{"compound": "CaMg3 intermetallic", "space_group": "P6_3/mmc", "system": "(10-11) facet, t_film = 11.8 Å", "method": "optB88-vdW", "density of electronic states g(E) within roughly 0.2 eV on either side of the Fermi level [states/eV per atom]": 0.603}